crystal  case  theory  result
[Al(NO₃)(H₂O)₅]2+ in water  octahedral, singlet, ligand bound by 1 O; ligand, in any protonation state: nitrate  ωB97M-V/SMD//B3LYP-D4 with no outer waters  IAO partial charge of Al 1.55 e; q_IAO(NO₃ ligand) -0.66 e; mean IAO partial charge on the H₂O ligands 0.22 e; maximum hydrogen IAO charge 0.462 e
[Al(C₃H₆NO₃)(H₂O)₄]2+ in water  octahedral, singlet, ligand bound by 1 amine N and 1 carboxyl O, protonated at alcohol O; ligand, in any protonation state: L-serinate  ωB97M-V/SMD//B3LYP-D4 with no outer waters  IAO partial charge of Al 1.51 e; intrinsic atomic orbital charge on the L-serinate ligand -0.34 e; mean IAO partial charge on the H₂O ligands 0.21 e; maximum hydrogen IAO charge 0.458 e
[Al(C₂H₅NO₂)(OH)(H₂O)₄]2+ in water  octahedral, singlet, ligand bound by 1 carboxyl O, protonated at amine N; ligand, in any protonation state: glycinate  ωB97M-V/SMD//B3LYP-D4 with no outer waters  IAO partial charge of Al 1.50 e; intrinsic atomic orbital charge on the glycinate ligand 0.39 e; mean IAO partial charge on the H₂O ligands 0.19 e; IAO partial charge of the OH ligand -0.62 e; maximum hydrogen IAO charge 0.449 e
[AlCl(OH)(H₂O)₄]⁺(aq)  S = 0 state in an octahedral environment  ωB97M-V/SMD//B3LYP-D4 with no outer waters  IAO partial charge of Al 1.37 e; IAO charge q(Cl) of the ligand atom -0.56 e; mean IAO partial charge on the H₂O ligands 0.20 e; IAO partial charge of the OH ligand -0.62 e; maximum hydrogen IAO charge 0.450 e
[Al(C₂H₅O₇P₂)(OH)(H₂O)₃]⁻(aq)  octahedral, singlet, ligand bound by 2 phosphoryl O, protonated at alcohol O and phosphoryl O; ligand, in any protonation state: 1-hydroxyethane-1,1-diphosphonate  ωB97M-V/SMD//B3LYP-D4 with no outer waters  IAO partial charge of Al 1.43 e; intrinsic atomic orbital charge on the 1-hydroxyethane-1,1-diphosphonate ligand -2.38 e; mean IAO partial charge on the H₂O ligands 0.16 e; IAO partial charge of the OH ligand -0.54 e; maximum hydrogen IAO charge 0.445 e
[Al(C₆H₅O₇)(H₂O)₃](aq)  octahedral, singlet, ligand bound by 1 alcohol O and 2 carboxyl O, protonated at carboxyl O; ligand, in any protonation state: citrate  ωB97M-V/SMD//B3LYP-D4 with no outer waters  IAO partial charge of Al 1.47 e; intrinsic atomic orbital charge on the citrate ligand -2.11 e; mean IAO partial charge on the H₂O ligands 0.21 e; maximum hydrogen IAO charge 0.452 e
[Al(HO₂)₂(H₂O)₄]⁺(aq)  octahedral, singlet, ligand bound by 2 O, protonated at O ×2; ligand, in any protonation state: peroxide  ωB97M-V/SMD//B3LYP-D4 with no outer waters  IAO partial charge of Al 1.48 e; average net charge per HO₂ ligand from IAO population analysis -0.61 e; mean IAO partial charge on the H₂O ligands 0.18 e; maximum hydrogen IAO charge 0.448 e
aqueous [Al(C6H4O2)(H2O)4]⁺  octahedral, singlet, ligand bound by 2 phenolic O; ligand, in any protonation state: catecholate  ωB97M-V/SMD//B3LYP-D4 with no outer waters  IAO partial charge of Al 1.50 e; intrinsic atomic orbital charge on the catecholate ligand -1.34 e; mean IAO partial charge on the H₂O ligands 0.21 e; maximum hydrogen IAO charge 0.454 e
[Al(C₅H₇O₂)(H₂O)₄]2+ in water  octahedral, singlet, ligand bound by 2 carbonyl O; ligand, in any protonation state: acetylacetonate  ωB97M-V/SMD//B3LYP-D4 with no outer waters  IAO partial charge of Al 1.52 e; intrinsic atomic orbital charge on the acetylacetonate ligand -0.40 e; mean IAO partial charge on the H₂O ligands 0.22 e; maximum hydrogen IAO charge 0.457 e
[Al(HSO₃)(OH)(H₂O)₄]⁺(aq)  octahedral, singlet, ligand bound by 1 O, protonated at O; ligand, in any protonation state: sulfite  ωB97M-V/SMD//B3LYP-D4 with no outer waters  IAO partial charge of Al 1.47 e; q_IAO(HSO₃ ligand) -0.71 e; IAO partial charge of the OH ligand -0.52 e; mean IAO partial charge on the H₂O ligands 0.19 e; maximum hydrogen IAO charge 0.452 e
[Al(C₄H₅NO₄)(H₂O)₃]⁺(aq)  octahedral, singlet, ligand bound by 1 amine N and 2 carboxyl O; ligand, in any protonation state: L-aspartate  ωB97M-V/SMD//B3LYP-D4 with no outer waters  IAO partial charge of Al 1.49 e; intrinsic atomic orbital charge on the L-aspartate ligand -1.15 e; mean IAO partial charge on the H₂O ligands 0.22 e; maximum hydrogen IAO charge 0.455 e
[Al(OH)₂(H₂O)₃]⁺(aq)  TBP geometry, singlet  ωB97M-V/SMD//B3LYP-D4 with no outer waters  IAO partial charge of Al 1.56 e; mean IAO partial charge on the H₂O ligands 0.21 e; mean partial charge per coordinated hydroxide in the intrinsic atomic orbital basis -0.60 e; maximum hydrogen IAO charge 0.461 e